Compound; Symmetry; System; Method; Remark; Smallest-magnitude principal value of the ²⁷Al hyperfine tensor [MHz]; Intermediate-magnitude principal component of A(²⁷Al) [MHz]; Principal ²⁷Al hyperfine coupling of largest magnitude [MHz]
wurtzite AlN; P63mc; Be on Al's site next to Zr on Al's site, charge +1, spin 1/2, about C1 symmetry, nucleus: Al with 4 N at 1.87 to 1.90 Å, 1.89 Å from the atom with the most spin, the higher in isotropic coupling's size of 2 such; HSE06 hybrid DFT; the isotropic part lacks core polarization; -25.7; -28.5; -29.3